{"compound": "In-Ga-Zn oxide (amorphous, 1:1:4 metal atomic ratio)", "system": "In atom (bonded to 6 O; 3.79 Å from the defect) at an O vacancy holding one H (charge -1; as H on metal; the missing O was bonded to 1 In and 3 Zn; nearest metals Zn at 1.6 Å, Zn at 1.8 Å, In at 2.0 Å, Zn at 2.1 Å and Zn at 3.5 Å)", "method": "LAK on r2SCAN geometries", "remark": "such values missed their lab check, which had only other elements; a learned potential made the glass; it may ionize in a larger cell; metals trap two of the electrons, and in HSE06 such forms are almost never as stable as charge +1; the sign means little, as η is near 1", "¹¹⁵In quadrupole coupling C_Q (eQV_zz/h) [MHz]": 120}
{"compound": "Al-substituted rutile TiO2 (16-f.u. supercell, 2 Al_Ti, 1 oxygen vacancy)", "system": "lowest arrangement found, (101) film strained 50% of the way to the lattice of MoO2, space group P1, the ideal rutile cell's axes, single domain at 0 K and fixed strain", "method": "r2SCAN+rVV10 with PBEsol's Born charges and ε∞", "remark": "this method missed its lab check; the rutile cell can't hold a distortion that may lower it; for one orientation of the dopants; the cell is polar, so this may be a frozen ferroelectric's response; undoped rutile TiO2 comes out much too soft", "average static dielectric constant": 124, "through-thickness static relative permittivity": 179, "static κ along the a axis": 81.0, "static relative permittivity along the b axis": 98.1, "static dielectric constant along c": 192}